Computed values

Crystal  Case  Functional  Remark  Result
amorphous phase of In-Ga-Zn-O with 2:3:1 cation stoichiometry  O atom (bonded to 1 In and 2 Ga; 2.98 Å from the defect) at an O vacancy (charge +2; the missing O was bonded to 1 In and 2 Ga; nearest metals Ga at 1.9 Å, Ga at 2.3 Å, In at 2.5 Å, In at 3.0 Å and Ga at 3.2 Å)  LAK on r2SCAN geometries  such values missed their lab check; a learned potential made the glass  ¹⁷O quadrupolar coupling constant C_Q 5.39 MHz
amorphous InGaZnO4 (cooled at 3 K/ps)  O atom (bonded to 4 In; to 3 In without the defect; 3.93 Å from the defect) at an O vacancy (charge +2; the missing O was bonded to 2 In and 2 Zn; nearest metals Zn at 2.1 Å, In at 2.2 Å, In at 2.3 Å, Zn at 2.5 Å and Ga at 2.7 Å)  LAK on r2SCAN geometries  such values missed their lab check; a learned potential made the glass; includes a lasting rearrangement of the glass  ¹⁷O quadrupolar coupling constant C_Q 2.69 MHz
gallium zinc oxide (amorphous, 5 Ga per 1 Zn)  O atom (bonded to 3 Ga; 3.12 Å from the defect) at an O vacancy with one H 2.8 Å away (charge -1; as H on metal; the missing O was bonded to 3 Ga; the metals nearest to the vacant site are Ga at 1.5 Å, Ga at 1.6 Å, Ga at 2.3 Å, Ga at 2.9 Å and Ga at 3.1 Å)  r2SCAN  such values missed their lab check; a learned potential made the glass; metals trap two of the electrons  ¹⁷O quadrupolar coupling constant C_Q 4.55 MHz; quadrupolar asymmetry 0.34
amorphous phase of In-Ga-Zn-O with 1:4:1 cation stoichiometry  O atom (bonded to 2 In and 2 Ga at 1.97 to 2.16 Å), quenched sample no. 3, free of defects  HSE06 on r2SCAN geometries  such values missed their lab check; a learned potential made the glass  ¹⁷O quadrupolar coupling constant C_Q -3.05 MHz